DFT-r2SCAN gives the (1 1 -1) face of monoclinic LaInBi2 [#11] (remark: perhaps lowered by a distortion) a surface energy of 0.6 J/m².
r2SCAN+rVV10 predicts that trigonal Hf(SeO3)2 [#147] has a shear modulus of 24 GPa and a Young's modulus of 55 GPa.
DFT-r2SCAN gives wadeite-type Tl2TiSi3O9 a net magnetic moment of 0.0 μB per atom.
r2SCAN+rVV10 predicts that Nd2YIn3O9 [P63cm] has a formation energy of -2.8 eV per atom.
r2SCAN+rVV10 predicts that tetragonal MgAl2GeSe2 [#119] has a volume of 24 Å³ per atom.
an optimally tuned hybrid (PBE-based) gives triclinic TlCu3In6SiTe13 [#1] a tuned share of exact exchange at short range of 30.0 % and a spread of the Wannier function that it's tuned on of 5.38 Å².
r2SCAN+rVV10 predicts that hexagonal TaOCl3 [#176] has a net magnetic moment of 0.0 μB per atom.
r2SCAN+rVV10 gives trigonal CdTiSnS4Cl2 [#156] a bulk modulus of 33 GPa.